In4GaP4As in Imm2, orthorhombic, (100) surface plane, film thickness 4.1 Å | TM | electron affinity 3.8 eV
Cd4SnS4Se in R3m, (11-20) surface, 3.9 Å film | r2SCAN meta-GGA | electron affinity 3.6 eV
Ba3IrC3N3 in P63/m, hexagonal, (0001) surface plane, film thickness 5.7 Å | DFT (PBEsol) | electron affinity 1.7 eV
RaSnF6 in R-3, rhombohedral, (11-20) surface plane, film thickness 11.3 Å | DFT (PBEsol) | electron affinity 4.0 eV
SrCaGe in P4/nmm, tetragonal, (100) surface plane, film thickness 22.0 Å | LAK | electron affinity 2.5 eV
TeSe2, Bi(Te) in a sheet, 1 out of 12 | HSE06 hybrid DFT (remark: doubtful: the cells may differ in a second way, such as a distortion that only some of them made, so their differences needn't come from the stated change) | electron affinity 4.2 eV
ordered ZnSe0.2Te0.8 in Cm, monoclinic, (010) surface plane, film thickness 6.4 Å | BEEF-vdW | electron affinity 3.7 eV
Sr2PdO3 in Immm, (010) surface, 8.0 Å film | DFT (PBEsol) | electron affinity 3.3 eV
HgBiAs in R3m, (11-20) surface, 8.0 Å film | r2SCAN meta-GGA | electron affinity 3.8 eV
RbMgSb in P4/nmm, tetragonal, (100) surface plane, film thickness 7.3 Å | TM | electron affinity 2.8 eV
HgZn4S3Te2 in Cm, monoclinic, (010) surface plane, film thickness 6.1 Å | HISS | electron affinity 3.4 eV
Sr3SSe2 in Immm, (010) surface, 6.1 Å film | HSE06 hybrid DFT | electron affinity 1.6 eV
Mg2HgZn2Te5 in Imm2, orthorhombic, (100) surface plane, film thickness 8.9 Å | r2SCAN meta-GGA | electron affinity 3.5 eV
Pb3Se2Te in P-3m1, (11-20) surface, 4.4 Å film | DFT (PBEsol) | electron affinity 3.4 eV
CaO4Cl2, neutral v(O) in a sheet, 28 atoms per supercell | r2SCAN+rVV10 (remark: doubtful) | electron affinity 1.7 eV
ordered SnS0.25Se1.75 in Cm, monoclinic, atomically thin sheet, thickness 1 layer | r2SCAN-L (remark: doubtful) | electron affinity 5.1 eV
Cd3ZnS3Se in Cm, monoclinic, (010) surface plane, film thickness 6.1 Å | optB88-vdW | electron affinity 4.2 eV
Pb4SnSe5 in C2/m, (100) surface, 12.4 Å film | DFT (PBEsol) | electron affinity 3.9 eV
orthorhombic lanthanum yttrium oxide, (001) surface plane, film thickness 11.7 Å | WC | electron affinity 1.4 eV
SrCrMn2F8 in Cmmm, orthorhombic, (100) surface plane, film thickness 10.5 Å | HSE06 hybrid DFT (remark: not the ground state) | electron affinity 2.8 eV
zircon-type LuVO4 in I41/amd, (100) surface, 10.5 Å film | MS-PBEl | electron affinity 4.2 eV
MgZn2WN4 in I-42m, tetragonal, (100) surface plane, film thickness 7.0 Å | HISS | electron affinity 5.4 eV
CdHg2STe2 in Cmc21, orthorhombic, (100) surface plane, film thickness 13.3 Å | r2SCAN meta-GGA | electron affinity 4.4 eV
ordered W0.5Mo0.5S2 in Cm, monoclinic, atomically thin sheet, thickness 1 layer | r2SCAN+D3(BJ) | electron affinity 4.2 eV
wolframite-type scandium tantalate in P2/c, monoclinic, (110) surface plane, film thickness 11.0 Å | MS2 | electron affinity 3.0 eV
CdZnGe2O6 in C2/c, (001) surface, 10.6 Å film | BEEF-vdW | electron affinity 5.3 eV
Rb3BAs2 in C2/c, monoclinic, (110) surface plane, film thickness 6.5 Å | HISS | electron affinity 1.4 eV
ScAgSnS3 in Cmcm, (010) surface, 13.7 Å film | HISS | electron affinity 4.0 eV
NbOBr2 in P-1, sheet, 2 layers | r2SCAN+D3(BJ) | electron affinity 4.9 eV
Sb4Se5S, sheet | r2SCAN+D4 (remark: doubtful) | electron affinity 4.3 eV
CuSO4 in P21/m, sheet, 3 layers | r2SCAN+D3(BJ) (remark: not the ground state) | electron affinity 6.6 eV
Cs2PbF6 in P-3m1, trigonal, (11-20) surface plane, film thickness 12.8 Å | HSE06 hybrid DFT | electron affinity 3.8 eV